We ran r2SCAN meta-GGA on Al2InN5Sc2 (R3m, no. 160) and found that its mh* (harmonic average over directions) is 0.650 mₑ.